{"formula": "B19 TiAu martensite", "case": "(110) surface plane, 7.3 Å thick film", "xc": "DFT (PBEsol)", "magnetic moment [μB/atom]": 0.42}
{"formula": "CoIr2", "sg": "C2/c, #15", "xc": "DFT (r2SCAN)", "remark": "doubtful", "magnetic moment [μB/atom]": 0.62}
{"formula": "TiCrBr6", "case": "sheet", "xc": "DFT (LDA)", "magnetic moment [μB/atom]": 0.50}
{"formula": "CdMnS2", "sg": "Pmn21, #31", "case": "(100) surface plane, 4.1 Å thick film", "xc": "DFT (PBE)", "magnetic moment [μB/atom]": 1.25}